Computed values

- hydroxylated wz-ZnO(0001) (5.6 μ-OH nm⁻²), surface Zn atom (bonded to 3 O, and to O of the adsorbate; 1.3 Å below the adsorbate-free surface's top heavy atom) beside the adsorbed product of the step O-H* + Sn(OMe)4 → O-Sn(OMe)3* + MeOH, coverage = 0.92/nm2: PBEsol ΔSCF on r2SCAN+rVV10 geometries (remark: its lab check passed, but had no case like this; the slab has an unscreened polarization field; the slab's own field lowers the top's lines by roughly 0.2 eV against the substrate's; the product may have lower forms) core-level Zn 2p3/2 binding-energy shift (relative to the substrate's own line) 0.21 eV